{"compound": "TmCuW2O8", "space_group": "P2/c", "method": "r2SCAN", "second-order elastic constant C44 [GPa]": 31.3, "second-order elastic constant C55 [GPa]": 42.3, "second-order elastic constant C66 [GPa]": 57.9, "second-order elastic constant C15 [GPa]": -9.1, "second-order elastic constant C25 [GPa]": 28.8, "second-order elastic constant C35 [GPa]": -4.0}
{"compound": "PtAu4", "space_group": "I4/m", "method": "r2SCAN", "second-order elastic constant C16 [GPa]": -12.1}
{"compound": "RuIr7", "space_group": "Fm-3m", "method": "r2SCAN", "second-order elastic constant C11 [GPa]": 629, "second-order elastic constant C12 [GPa]": 245, "second-order elastic constant C44 [GPa]": 285}
{"compound": "ordered Zr0.5Ti0.5S3", "space_group": "Pm", "method": "r2SCAN+rVV10", "second-order elastic constant C46 [GPa]": 0.9}
{"compound": "BaMg3Ga2", "space_group": "C2/m", "method": "r2SCAN", "second-order elastic constant C46 [GPa]": 0.3}
{"compound": "Cu2CoO3", "space_group": "Pmmn", "method": "r2SCAN+U", "second-order elastic constant C44 [GPa]": 31.4, "second-order elastic constant C55 [GPa]": 44.0, "second-order elastic constant C66 [GPa]": 83.9}
{"compound": "La4Pd12Si", "space_group": "Im-3m", "method": "r2SCAN", "second-order elastic constant C11 [GPa]": 170, "second-order elastic constant C12 [GPa]": 101, "second-order elastic constant C44 [GPa]": 21.4}
{"compound": "Sc6SiTe3Se2", "space_group": "C2/m", "method": "r2SCAN", "second-order elastic constant C44 [GPa]": 57.1, "second-order elastic constant C55 [GPa]": 56.3, "second-order elastic constant C66 [GPa]": 46.6, "second-order elastic constant C15 [GPa]": -14.9, "second-order elastic constant C25 [GPa]": 15.4, "second-order elastic constant C35 [GPa]": 0.8}